Calculated properties

We ran r²SCAN on ZrN on GaN(000-1) and found that its specific interface energy γi is 0.62 J m⁻².
When Hf3Si2 on AlGaAs2(110) is calculated with r²SCAN, the specific interface energy γi is 0.94 J m⁻².
We ran r²SCAN on ZrZn2 on GaN(10-10) and found that its specific interface energy γi is 0.11 J m⁻².
We ran r²SCAN on Hf5Ga3 on GaN(000-1) and found that its specific interface energy γi is -0.72 J m⁻².
We ran r²SCAN on Zr5Si3 on Si(111), with segregated Ba and found that its specific interface energy γi is 0.90 J m⁻².
When NbB2 on ZnO(000-1) is calculated with r²SCAN, the specific interface energy γi is -0.47 J m⁻².
We ran r²SCAN on VGe2 on ZnO(0001) and found that its specific interface energy γi is 0.95 J m⁻².
We ran r²SCAN on TaPd2 on Ge(111) and found that its specific interface energy γi is 0.13 J m⁻².